| Crystal | System | Method | Remark | net number of Ru atoms deposited per unit area per cycle at 200 °C [atoms/nm²] | net number of Ru atoms deposited per unit area per cycle at 300 °C [atoms/nm²] | net number of Ru atoms deposited per unit area per cycle at 400 °C [atoms/nm²] |
|---|---|---|---|---|---|---|
| ABC-type thermal ALD of Ru on Ru(10-15) with CpRu(CO)2Et (A), O3 (B) and H2 (C) | doses: 10 Pa for 2 s then 100 Pa for 10 s then 100 Pa for 10 s, with 5 s purges | a mean-field microkinetic model on optB88-vdW//rev-vdW-DF2 (worse than guessing on published processes) | this model missed its lab check; every site acts as a step edge in the model; the precursor already loosens a ligand as it lands; the model has no sink for the precursor's carbon, so any that stays limits growth; self-limited growth | 2.9 | 2.8 | 2.7 |